Calculated properties

When a sheet of 3R-Lu$_{2}$CCl$_{2}$ (thickness of 2 layers) is calculated with rev-vdW-DF2, the conduction-band effective mass is 0.30 m0.